| Compound | Space group | Method | E_form [eV atom⁻¹] |
|---|---|---|---|
| ordered Ga0.75Al0.25As0.25Sb0.75 | Pmm2, no. 25 | GGA-PBEsol | -0.16 |